A Cl-site vacancy in C14H14Cl2N4Zn (P21) (site 2a at 0.08 0.18 0.37) was studied in r2SCAN+rVV10 with HSE06 band edges, where its zero phonon line (hole capture at charge 0) equals 3.31 eV, its relaxation energy (hole capture at charge 0) equals 1.37 eV, its mean phonon energy (hole capture at charge 0) equals 33 meV, its lower bound on the Huang Rhys factor (hole capture at charge 0) equals 41.8, its classical barrier to nonradiative capture (hole capture at charge 0) equals 0.68 eV and its emission peak if radiative (hole capture at charge 0) equals 1.94 eV.
Within r²SCAN, the (011) surface of Ba3Ga3Si (Imm2) (ending in Ba over Ga and Si and, on the other side, ending in Ba over Ba, Ga and Ga) is found to have a mean surface energy of 0.72 J/m² and a mean tensile surface stress averaged over directions of 0.6 N/m.
Silicon dissolved at low concentration in layered perovskite Sr2RuO4 (I4/mmm) was studied in r²SCAN (remark: it replaces Ru; with a chemical potential of -0.86 eV for the replaced atom), where its heat of solution from its element equals -5.65 eV.
Tb on Ca's site in Ca3Ga2N4 (C2/c) (site 4e at 0 0.1 0.25, in the growth that favours it most) was studied in r2SCAN with HSE06 band edges, where its formation energy with Fermi level at valence band top (charge +1) equals -0.76 eV and its formation energy with Fermi level at valence band top (charge -1) equals 4.94 eV.
O-site C in SrSiO3 (P-1) (site 2i at 0.44 0.69 0.86) was studied in r2SCAN with HSE06 band edges, where its unpaired electrons (charge +4) equals 0.00, its unpaired electrons (charge +3) equals 1, its unpaired electrons (charge +2) equals 0.00, its unpaired electrons (charge +1) equals 1, its unpaired electrons (charge 0) equals 0.00 and its unpaired electrons (charge -1) equals 1.
Within r²SCAN, the (11-1) facet of Al2Ge2O7 (C2/c) (top layer 2 O, then AlO) is found to have a surface energy of 1.2 J/m2.
The (010) facet of In2Te3 (Imm2) (top layer a half-occupied layer of Te, then Te and In, from the bulk band edges) was studied in r2SCAN+rVV10, where its ionization energy equals 5.2 eV.
Within HSE06, the (011) facet of BaO3 (Aea2) (top layer a half-occupied layer of O, then a half-occupied layer of Ba and O, from the bulk band edges) is found to have an ionization energy of 4.8 eV.
Within r²SCAN, the (010) surface of CdGeAsP (Cc) (ending in P over Ge, from the bulk band edges) is found to have an ionization energy of 5.2 eV.
Within r2SCAN+rVV10 with HSE06 band edges, As-site O in Ga4Sb3As (P-43m) is found to have a unpaired electrons (charge +1) of 0.00, a unpaired electrons (charge 0) of 1 and a unpaired electrons (charge -1) of 0.00.
Within r²SCAN, Be on C's site next to a vacancy of C in C (Fd-3m) (remark: Be_C–v_C(-3) may not be converged) is found to have a transition level above valence band (-2/-3) of 4.35 eV.
Within HSE06, interstitial N in Mg2AsN3 (Cmc21) (remark: further charges may be stable) is found to have a transition level above valence band (0/-1) of 2.10 eV and a transition level below conduction band (0/-1) of 2.00 eV.
Ag vacancy in AgScS2 (P-3m1) was studied in r2SCAN with HSE06 band edges, where its transition level above valence band (0/-1) equals 0.01 eV and its transition level below conduction band (0/-1) equals 1.92 eV.
Within r2SCAN+rVV10 with HSE06 band edges, Sc-site Zr in Sc2TeSe2 (Immm) (in the growth that favours it most) is found to have a formation energy with Fermi level in mid gap of 0.05 eV.
The (010) facet of beta-LiGaO2 (top layer LiGaO2, then LiGaO2, from the bulk band edges) was studied in HSE06, where its electron affinity equals 2.8 eV.
In-site Sn paired with an In-site vacancy in InGaZnO4 (P2/m) (an ordered alloy) was studied in HSE06 (remark: the host may rearrange around Sn_In–v_In(+1)), where its metastable transition level above valence band (+1/0) equals 1.23 eV and its metastable transition level below conduction band (+1/0) equals 1.75 eV.